DFT results

With PBEsol on r2SCAN+rVV10 geometries, we obtain for potassium- and Nb-codoped perovskite BaTiO₃ (1 K for Ba, 1 Nb for Ti, 8 f.u.) (one quasi-random cell, stress-free, space group Cm, pseudocubic axes a ≤ b ≤ c) (remark: not checked against measurements) a mean Born effective charge Z*aa of Ti of 6.24 e, a mean titanium dynamical effective charge along the b axis of 6.24 e, an average c-axis Born charge of titanium of 6.17 e, a mean Born effective charge Z*aa of Nb of 8.00 e, a mean niobium dynamical effective charge along the b axis of 8.00 e and an average c-axis Born charge of niobium of 7.77 e.